RbCdBiI6 (P312), at 6 GPa; DFT-r2SCAN; (V − V0)/V0: -22.60 %
CaSrRbO6I (R3, No. 146), 5 GPa; DFT-r2SCAN; (V − V0)/V0: -6.750 %